gaseous GaH2(NiPr2), name: (diisopropylamido)dihydridogallium
functional: ωB97M-V//ωB97X-D3(BJ)
cation energy change on optimisation from the neutral molecule's geometry: -0.48 eV

gaseous SiCl(NCO), name: chloro(isocyanato)silicon
functional: ωB97M-V//ωB97X-D3(BJ)
cation energy change on optimisation from the neutral molecule's geometry: -0.50 eV
energy of the relaxed anion relative to the anion at the neutral geometry: -0.28 eV

gaseous SnMe3(NHMe), name: trimethyl(methylamido)tin
functional: ωB97M-V//ωB97X-D3(BJ)
cation energy change on optimisation from the neutral molecule's geometry: -0.67 eV

gaseous RuO2(OH), name: hydroxodioxoruthenium
functional: ωB97M-V//ωB97X-D3(BJ)
cation energy change on optimisation from the neutral molecule's geometry: -0.37 eV
energy of the relaxed anion relative to the anion at the neutral geometry: -0.40 eV

gaseous RuCp2, name: bis(cyclopentadienyl)ruthenium
functional: ωB97M-V//ωB97X-D3(BJ)
cation energy change on optimisation from the neutral molecule's geometry: -0.20 eV

gaseous Ga(CH2SiMe3)Cl2, name: dichloro(trimethylsilylmethyl)gallium
functional: ωB97M-V//ωB97X-D3(BJ)
cation energy change on optimisation from the neutral molecule's geometry: -0.69 eV

gaseous WOCl4(NHMe2), name: tetrachloro(dimethylamine)oxotungsten
functional: ωB97M-V//ωB97X-D3(BJ)
adiabatic minus vertical energy of the cation (relaxed cation is a loose complex of fragments): -1.84 eV
energy of the relaxed anion relative to the anion at the neutral geometry: -0.26 eV

gaseous PbBr3, name: lead tribromide
functional: ωB97M-V//ωB97X-D3(BJ)
ΔE for cation relaxation from the neutral equilibrium structure to a rearranged structure: -1.22 eV
energy of the relaxed anion relative to the anion at the neutral geometry: -0.56 eV

gaseous PdMe, name: methylpalladium
functional: ωB97M-V//ωB97X-D3(BJ)
cation energy change on optimisation from the neutral molecule's geometry: -0.11 eV
energy of the relaxed anion relative to the anion at the neutral geometry: 0.00 eV

gaseous AsEt2, name: diethylarsenic
functional: ωB97M-V//ωB97X-D3(BJ)
cation energy change on optimisation from the neutral molecule's geometry: -0.35 eV
energy of the relaxed anion relative to the anion at the neutral geometry: -0.12 eV

gaseous GaF3(CO), name: carbonyltrifluorogallium
functional: ωB97M-V//ωB97X-D3(BJ)
remark: DFT may falsely share the charge between the ion's pieces
adiabatic minus vertical energy of the cation (relaxed cation is a loose complex of fragments): -1.70 eV

gaseous Hf(NEt2)3, name: tris(diethylamido)hafnium
functional: ωB97M-V//ωB97X-D3(BJ)
ΔE for cation relaxation from the neutral equilibrium structure to a rearranged structure: -0.63 eV